Computed values

Calculations on a Zn atom (bonded to 5 O; 2.54 Å from the defect) at interstitial H (charge -1; as a hydroxyl; nearest metals Ga at 2.3 Å, Ga at 2.3 Å, Zn at 2.4 Å, Zn at 2.5 Å and In at 3.2 Å) in amorphous InGaZnO4 (cooled at 270 K/ps) with LAK on r2SCAN geometries (remark: such values missed their lab check; a learned potential made the glass; metals trap two of the electrons, and in HSE06 such forms are almost never as stable as charge +1; includes a lasting rearrangement of the glass; the sign means little, as η is near 1) yield a ⁶⁷Zn quadrupolar coupling constant C_Q of 30.7 MHz.

Calculations on Mo substituting for Ni at the Σ3 (112)[1-10] symmetric tilt grain boundary in CsCl-type NiAl (substituting on the most compressed Ni site, one solute atom per 0.80 nm²) with DFT-r2SCAN (remark: not checked against measurements) yield an energy change on moving the solute from a substitutional site in bulk NiAl to the segregation site of -0.05 eV.

Calculations on NiF2(ads) on the mixed Ni–Si termination of NiSi(010) (unit cell edges b < a < c) with detailed balance with unit sticking on r2SCAN+rVV10//rev-vdW-DF2 (remark: the same calculation in rev-vdW-DF2 missed its lab check on binding energies; some starts fell apart, so it may be short-lived) yield a lg(k_des/s⁻¹) at T = 200 °C of -16.2, a lg(k_des/s⁻¹) at T = 300 °C of -10.5 and a lg(k_des/s⁻¹) at T = 400 °C of -6.5.

With PBE0-D3(BJ) on r2SCAN+rVV10 geometries, we obtain for the reaction Si-O + H2 → Si-H + H-O of one molecule with one Si-O bond in vitreous HfSiO4 (for cleavage of an individual 1.62 Å Si–O bond chosen for a low-lying transition state, target Si bearing 4 O, departing O shared by 1 Si and 2 Hf at 98° and 155° to that bond) (remark: a learned potential made the glass) a theoretical HOMO–LUMO gap at Γ of the initial molecule-free cell of 6.72 eV and a theoretical Γ-point band gap of the supercell in the pre-reaction complex of 6.72 eV.

Calculations on the Cr + Ba system (two neutral atoms in free space) (head-on approach along the lowest potential curve found, at the stated c.m. energy) with scalar-relativistic MP2 (remark: not checked against measurements) yield a distance of closest approach at 3000 eV of 0.4423 Å.

Calculations on the cleavage of the Si-N bond in Si(NHSiH3)2F-NHSiH3 (Si3N4 cluster model) by aqueous HF in the presence of HCl (associative mechanism, 3 additional explicit waters, preformed etchant complex at 1 mol/L) with r2SCAN-D4/SMD//B3LYP-D4 (remark: this method missed its lab check) yield a G(INT3, adduct) − G(separated reactants) at 25 °C of -48.1 kJ mol⁻¹, a free energy of the adduct INT4 relative to the isolated reactants at 25 °C of -33.1 kJ mol⁻¹, a G(TS5) − G(separated reactants) at 25 °C for the step with 2 H transfers of -24.5 kJ mol⁻¹, a free-energy difference at 25 °C (fifth intermediate, an adduct, minus separated reactants) of -72.0 kJ mol⁻¹, a relative free energy of TS6 (Si-N scission, 25 °C, isolated reactants = 0) of -27.1 kJ mol⁻¹ and a relative Gibbs energy of the post-reaction complex (25 °C, separated reactants as zero) of -74.9 kJ mol⁻¹.

With r2SCAN+rVV10, we obtain for orthorhombic Pca2₁ HfO2 (lattice-matched to the polar phase's (011) plane under +3% biaxial strain, in its own preferred orientation by energy) a crystal volume per cation-sublattice site of 34.36 Å^3 and an average biaxial film stress σf (compressive negative) of 9.9 GPa.

With transition-state theory on r2SCAN+rVV10, we obtain for one NH3 molecule in Si36N22C28H54 model of a-SiCN:H at 39 at% H (one cell's permeation bottleneck, inside a 12 Si/5 C/7 N ring, center 1.38 Å from the nearest original glass atom position, tightest contact 1.83 Å from H to H) (remark: not checked against measurements; the glass is a bond-switching model; a lower path may be missing; uncertain by an order of magnitude or more; a real film may be far more permeable) a log₁₀[P/(mol m⁻¹ s⁻¹ Pa⁻¹)] (that cell, dilute gas, 200 °C) of -29.5 and a log₁₀[P/(mol m⁻¹ s⁻¹ Pa⁻¹)] (that cell, dilute gas, 400 °C) of -25.4.